Calculated properties

HSE06 predicts that Y5SnSe4 in I4/m has a density of states within about 0.4 eV of the Fermi energy of 0.360 states/eV per atom.